We ran revPBE+D3(BJ) on Al₅As₄Sb (R3m) and found that its orientationally averaged effective hole mass (harmonic average) is 0.287 m0.
We ran PBE+D3(BJ) on the neutral point defect V_Pt (site 1 of 3) in SnPt₃S₂Se₆ (P3m1) (36-atom cell, from the pure elements) (remark: doubtful: it relaxed to a cell whose proportions differ from the given one's by over 8%) and found that its E_f is 3.38 eV.
We ran GGA-PBEsol on the (1 0 0) surface plane of TiNiSi₂ (Pmmn) (3.8 Å film) and found that its electron work function is 4.71 eV.
We ran PBE+D3(BJ) on a 2D slab of WSTe (R3m) (2 layers) and found that its cleaving energy is 0.80 J/m^2.
We ran PBE0@PBE on Mg₆P₃BrCl₂ (R32) and found that its calculated band-gap energy is 2.56 eV.
When the (1 1 0) surface plane of rocksalt titanium carbide (9.2 Å film) is calculated with GGA-PBE, the surface energy per unit area is 3.59 J/m^2. As measured, TiC (Fm-3m) has a mean surface energy of 1.19 J/m² (face).
We ran GGA-PBE on the point defect Bi_Ge (site 5 of 6) in Ge₆SiC (P3m1) (1 in 24) and found that its D(E) averaged from about 0.4 eV below to about 0.4 eV above E_F is 0.145 states/eV per atom.
When tantalum carbide (TaC) (F-43m) is calculated with r²SCAN, the calculated band-gap energy is 0.00 eV.
We ran GGA-PBE on sulvanite-type Cu3TaS4 (P-43m) and found that its static dielectric constant κ is 6.2.
We ran GGA-PBE on the (1 0 0) surface plane of yttrium nickel borocarbide (YNi₂B₂C) (I4/mmm) (3.5 Å film) and found that its electron work function is 4.30 eV.
When the neutral point defect Si_W (next to 4 Ge and 6 Si) in W₂Mo₂Ge₃Si₅ (Pm) (24-atom cell, from the pure elements) is calculated with PET-OMat-S (machine-learned potential), the E_f is 3.76 eV.
We ran GGA-PBE on the point defect B_C in SnSi₃C₄ (P-43m) (1 in 16) (remark: doubtful) and found that its total spin magnetic moment of the cell is 0.481 Bohr magnetons and its maximum local spin moment is 0.092 Bohr magnetons.
When the (1 0 0) surface plane of WMo (Cmmm) (11.1 Å film) is calculated with rVV10, the D(E) averaged from about 0.2 eV below to about 0.2 eV above E_F is 0.912 states/eV per atom.
We ran r²SCAN on the (0 0 1) surface plane of monoclinic silver carbonate (4.9 Å film) and found that its ionization potential (IP) is 5.92 eV.
When the (1 1 0) surface plane of orthorhombic chromium vanadate (4.6 Å film) is calculated with PET-OMat-S (machine-learned potential), the surface energy per unit area is 0.43 J/m^2.
We ran PBE+D3 on Al₅In₃O₁₂ (P1) (remark: doubtful: it includes the strain energy of another functional's geometry) and found that its mixing energy relative to In₂O₃ and Al₂O₃ in the Pbcn structure is 16.22 meV per atom.
We ran EAM (force field) on Cu3Al4 (C2/m) (remark: doubtful: it relaxed to a cell whose proportions differ from the given one's by over 8%) and found that its V/N is 13.3 Å³ per atom.
We ran GGA-PBEsol on a neutral Ge vacancy in GeSi2 (C2/m) (under -3% of biaxial strain in the (001) plane ({311} on the underlying cubic axes), 36-atom cell) and found that its mean radial displacement of the defect's first coordination shell (positive outward) is -0.392 Å and its maximum change in position of a host atom is 0.544 Å.
We ran PET-OMAD-S (machine-learned potential) on Mg₃NP (Pnma) and found that its bulk modulus K is 92 GPa.
We ran PBE+D3(BJ) on PtAsBr (P3m1) and found that its V/N is 21.9 Å³ per atom.
We ran PET-OMAD-S (machine-learned potential) on the neutral point defect V_Ag (site 7 of 10) in Ag₁₀Cu₂Sn₃Sb (Pm) (32-atom cell, from the pure elements) and found that its E_f is 0.30 eV.
When HfSnS₄ (C2/m) is calculated with PBE+D3(BJ), the E_form is -1.05 eV/atom.
When the (1 0 1) surface plane of rutile germania (P4₂/mnm) (7.3 Å film) is calculated with r²SCAN, the conduction band minimum below the vacuum level is 5.07 eV.
When the neutral point defect Taᵢ in lithium orthotantalate (Li₃TaO₄) (Pmn2₁) (32-atom cell) is calculated with RPBE, the total spin magnetic moment of the cell is 1 Bohr magnetons and the maximum local spin moment is 0.370 Bohr magnetons.